Calculated properties

Q: What does ωB97M-V/SMD//B3LYP-D4 with 12 explicit outer waters and a learned potential's vibrations give for the aqueous conversion of [Ce(C2O4)(OH)(H2O)5]⁺ (square antiprismatic, singlet, ligand bound by 2 carboxyl O) to [Ce(C2O4)(OH)(H2O)4]⁺ (pentagonal bipyramidal, singlet, ligand bound by 2 carboxyl O) (balanced by liquid water; ligand, in any protonation state: oxalate) (remark: not checked against measurements; unsure by about 10 kJ/mol)?
A: The standard Gibbs energy change at 25 °C is 23.0 kJ/mol.

Task: estimate the r2SCAN+rVV10 result for the band of the C-O stretch of CO bonded to Ru (the lower in wavenumber of 2 such; one mode per cell) at the reacting site after the step O-Ru(C5H5)(CO)2* + H2O → O-Ru(OH)(CO)2* + CpH (earlier: RuCpEt(CO)2 binds at O-H and loses Et as C2H6) on α-cristobalite SiO2(101) with a single-silanol density of 4.9 nm⁻² (in-plane cell area of 1.6 nm²) (remark: the product may have lower forms).
Answer: mean length of the stretching bonds 1.146 Å and Cartesian force constant between the bond's two atoms (along the bond) 103.5 eV/Å²